Simulation summary

optB88-vdW//rev-vdW-DF2 run on the reaction CH3CCH2* → CH2CCH2* + H* on Al/Cu-terminated η2-CuAl(001) (axes b < c < a) (remark: the same calculation in rev-vdW-DF2 missed its lab check) finished: forward activation barrier from the adsorbed reactant = 0.75 eV
RPBE//rev-vdW-DF2 run on the reaction Rh(CH2CHCHCH2)(Cp)* + H* → Rh(CH2CHCHCH2)* + CpH* on Rh(100) (remark: an adsorbate's ring lies on the surface, and has nearly left its metal; the saddle is only one stage's, and another may be higher; DFT didn't follow the whole path) finished: activation barrier from reactants adsorbed at infinite separation = 0.80 eV
r²SCAN + Kubo-Greenwood on PBEsol geometries run on a-Ti48W12N40, rapidly cooled from the melt, vibrations excluded (remark: this method missed its lab check on glasses; a learned potential made the glass) finished: residual resistivity ρ0 = 231 uOhm cm
DFT-r2SCAN run on SnS-type PbGeSSe monolayer with Ge and Se on top and Pb and S on the bottom, coherent switching, fixed cell (remark: not checked against measurements) finished: barrier to polarisation reversal = 122.19 meV per 4-atom cell
LAK with a full core hole on r²SCAN geometries run on a-InGaZnO4 cooled at a rate of 270 × 10¹² K/s, mean spectrum of 8 random O atoms, quenched structure 7, no defects, broadening of 1 eV, energy axis shifted so the ZnO peak matches experiment (remark: such values missed their lab check; a learned potential made the glass) finished: O K-edge onset energy (σ = 0.25 Mb) = 532.03 eV, centre of gravity of the oxygen K-edge X-ray absorption spectrum over 528–548 eV = 538.63 eV, X-ray energy at which the O K-edge absorption has its only peak = 534.8 eV
PBEsol ΔSCF on r²SCAN+rVV10 geometries run on bare α-Al2O3(0001), surface Al atom (bonded to 3 O, and to Cl of the adsorbate; 0.3 Å above the adsorbate-free surface's top heavy atom; one of 3 alike) beside reacted WCl6 (split into Cl5OW (with O from the slab, on Al) and Cl (on Al)), coverage 0.73 per nm² (remark: its lab check passed, but had no case like this; other products may be lower) finished: Al 2p3/2 core-level shift with respect to the substrate line = -0.03 eV
DD-PBE0 on HSE06 geometries run on zinc-blende GaP in F-43m, Pt on Ga's site, charge +1, spin 1, about Cs symmetry, nucleus: Ga with 4 P at 2.35 to 2.38 Å, 3.9 Å from the atom with the most spin (remark: the ground state is unsure) finished: spin-up minus spin-down electron count in the atom's Voronoi cell = 0.025 electrons
collision theory for hard spheres 5 Å across run on VOCl3 + SiCl3 → VOCl2 + SiCl4 (abstraction, gas phase) (remark: not checked against measurements; no saddle was found, and the real rate may be far lower) finished: log10 of an upper bound on the high-pressure-limit rate coefficient in cm³ molecule⁻¹ s⁻¹ at 100 °C = -9.6, log10 of an upper bound on the high-pressure-limit rate coefficient in cm³ molecule⁻¹ s⁻¹ at 200 °C = -9.5, log10 of an upper bound on the high-pressure-limit rate coefficient in cm³ molecule⁻¹ s⁻¹ at 300 °C = -9.5, log10 of an upper bound on the high-pressure-limit rate coefficient in cm³ molecule⁻¹ s⁻¹ at 400 °C = -9.5
RPBE at r²SCAN's lattice run on wurtzite GaN, interstitial N paired with a Sn atom occupying a Ga lattice site, charge 0, C1 but nearly Cs symmetry, local vibrational mode: the 3rd highest of 4, in a phonon gap (remark: its lab check passed, but had no case like this) finished: harmonic frequency ω = 495 cm-1
HSE06 + transition-state theory with r²SCAN prefactors run on O_i defect in amorphous In-Ga-Zn oxide, cation ratio In:Ga:Zn = 1:3:6, site-averaged (remark: a learned potential made the glass; not checked against measurements; it may sooner change its charge at some sites; a lower hop is often missed) finished: log10(rate/s⁻¹) of the lowest-barrier onward hop of the spare oxide ion, q = -2, T = 100 °C = 2.3, log10(rate/s⁻¹) of the lowest-barrier onward hop of the spare oxide ion, q = -2, T = 250 °C = 5.3, log10(rate/s⁻¹) of the lowest-barrier onward hop of the spare oxide ion, q = -2, T = 400 °C = 7.0
RPBE//rev-vdW-DF2 run on CH3NH2(ads) → CH3NH(ads) + H(ads) on Al-terminated Ni2Al3(10-11) finished: forward activation barrier from the adsorbed reactant = 0.89 eV, energy of the activated complex relative to the reactant in the gas phase = 0.09 eV
HSE06 on r²SCAN geometries run on amorphous In-Ga-Zn oxide (In:Ga:Zn = 2:3:1), Zn atom (bonded to 4 O and 1 H; to 4 O without the defect; 1.92 Å from the defect) at an O vacancy holding one H (charge +1; as H on metal; the missing O was bonded to 1 In, 1 Ga and 1 Zn; nearest metals In at 1.7 Å, Zn at 2.1 Å, Ga at 2.4 Å, In at 3.2 Å and In at 3.4 Å) (remark: such values missed their lab check; a learned potential made the glass; includes a lasting rearrangement of the glass) finished: ⁶⁷Zn quadrupole coupling constant (C_Q) = 13.6 MHz
DFT-PBEsol run on 2×1-reconstructed (100) face of silicon with one hydrogen atom chemisorbed on every dimer atom, band of the skeletal bend at C bonded to two C and O (mixed with the rock of CH3 bonded to C; the 3rd highest in wavenumber of 4 such; 2 modes per cell) at the reacting site after the step Si-H* + Ir(acac)3 → Si-Ir(acac)2* + Hacac, cell area 1.2 nm² (remark: the product may have lower forms) finished: harmonic band position averaged over modes with intensities as weights = 529 cm-1
ωB97M-V//ωB97X-D3(BJ) run on gas-phase dissociation MnCp(CO)(SMe2)⁺ → MnCp(CO) + Me2S⁺ (remark: not checked against measurements; a ground state's spin is unsure) finished: fragmentation energy at 0 K = 3.77 eV
rev-vdW-DF2 run on splitting of adsorbed SiH2Br into adsorbed SiHBr and one hydrogen adatom on the silicon-terminated (210) face of HfSi (axis lengths b < c < a) (remark: this method missed its lab check) finished: forward activation barrier from the adsorbed reactant = 0.37 eV
DFT-r2SCAN run on TiAlN2 in I41/amd, Sb on Al's site, an ordered alloy finished: QTAIM atomic charge q(Sb) = 2.49 e, Sb site moment, m(Sb) = 0 μ_B, relaxation volume = 9.6 Å^3, d_min(Sb-N) = 2.05 Å
RPBE run on C on the Si site at the tetragonal MoSi2(110)/Ru(0001) coincidence interface, 1 solute per 1.24 nm², 7:19 surface unit cell match, twist angle 4.2°, Ru strain 1.6% and 1.3% (remark: the same calculation in r2SCAN missed its lab check; an idealized interface, with no sites tried inside the Ru; the conductor would break within itself first) finished: Rice-Wang change in work of separation per solute atom, solute on the MoSi2 fracture surface (negative if embrittling) = -0.14 eV
ωB97X-D3(BJ) run on homogeneous gas-phase protolytic reaction between WCl6 and CH3SH producing W(CH3S)Cl5 and HCl finished: first reactant's reacting W–Cl bond length = 2.27 Å, W-Cl Mayer BO (reacting bond, reactant 1) = 1.17, Hirshfeld charge of W in the first reactant = 0.57 e, H–S interatomic distance for the bond undergoing reaction in the second reactant = 1.34 Å, Mayer bond order in reactant 2 of the H–S bond involved in the reaction = 0.98
DFT-HSE06 run on germanium monovacancy near the interface of GeO2 with the (001) face of germanium, 0.1 Å into the amorphous GeO2 from interface 2, at a site bonded to 1 Ge + 3 O, Fermi level at the VBM of Ge, against Ge (remark: one site in one model; includes a wider rearrangement of the stack; the carrier is trapped on other atoms nearby; not converged with the cell's size; not checked against measurements) finished: defect formation energy in charge state +1 = 1.23 eV
DFT-r2SCAN run on diamond-cubic Ge in Fd-3m, C on Ge's site next to interstitial H, at the measured lattice, charge 0, C3v symmetry finished: defect bond length d_H-C from a single-k-point calculation in the 64-site supercell = 1.112 Å, net spin magnetic moment = 1 μ_B
DFT-r2SCAN run on amorphous InGaO_x (In/Ga = 1/5), O atom (bonded to 3 Ga; 2.81 Å from the defect) at an O vacancy holding two H (charge +2; as one H on metal and a hydroxyl; the missing O was bonded to 3 Ga; nearest metals Ga at 1.9 Å, Ga at 1.9 Å, Ga at 3.1 Å, Ga at 3.8 Å and Ga at 3.9 Å) (remark: such values missed their lab check; a learned potential made the glass) finished: ¹⁷O quadrupolar coupling constant C_Q = 6.10 MHz, asymmetry ηQ of the quadrupole coupling tensor = 0.32
DFT-PBEsol run on CuAl2 in No. 140, silicon atoms randomly occupying aluminum lattice sites, 18% of Al sites, equivalent to 11.9 per 100 total lattice sites finished: Fermi-level DOS per atom = 0.29 states/(eV atom)
PBEsol on HSE06 geometries run on HfZrO4 in Pc, Ga on Hf's site next to Ga on Hf's site, polar orthorhombic phase, Hf and Zr in alternate (001) planes, charge -1, spin 1/2, about C1 symmetry, nucleus: Ga with 6 O at 1.90 to 2.16 Å, part of the defect, 1.9 Å from the atom with the most spin (remark: this charge is never the stable one; the isotropic part lacks core polarization) finished: ⁶⁹Ga isotropic hyperfine coupling = -91.3 MHz, ⁶⁹Ga anisotropic hyperfine parameter b (A∥ = a + 2b) = 0.97 MHz
r²SCAN on r²SCAN+rVV10 geometries run on unfunctionalized (10-10) face of ZnO in the wurtzite structure, C atom (in C4H10AlO; bonded to 3 H and Al) of the adsorbed product of the step AlMe2(OiPr) → AlMe(OiPr)* + Me*, surface coverage 0.75 nm⁻² (remark: the product may have lower forms) finished: net Bader charge of the carbon atom in the ground state = -0.71 e, Bader charge on core-ionised C, counting the hole's positive charge = -1.36 e, ΔN_Bader of the adsorbate (core-hole state minus ground state, overestimates charge transfer) = 0.16